Calculated properties

According to HSE, Mo_Si in 4H-SiC (4H polytype, charge -1, spin 3/2, on the quasi-cubic site of Si, about Cs symmetry, nucleus: Si with 4 C at 1.85 to 1.92 Å, 3.12 Å from the atom with the most spin) (remark: the isotropic part lacks core polarization) has a ²⁹Si principal hyperfine coupling constant (smallest in magnitude) of -14.9 MHz, a median-magnitude eigenvalue of A(²⁹Si) of -15.7 MHz and a silicon-29 hyperfine interaction along the principal axis of strongest coupling of -17.5 MHz.